Calculated properties

With a mean-field microkinetic model on rev-vdW-DF2 (worse than guessing on published processes), we obtain for Mo growth on Mo(111) by thermal ALD, half-cycle A: MoCl4, half-cycle B: NH3 (doses: 10 Pa for 2 s then 100 Pa for 10 s, with 5 s purges) (remark: this model missed its lab check; saturation is unsure, as dense layers rebuild the surface; no growth of Mo, with solid MoN favoured; that may be false, as this functional puts deposition too far uphill) a net GPC (Mo, 100 °C) of 0.00 atoms/nm² and a net GPC (Mo, 200 °C) of 0.030 atoms/nm².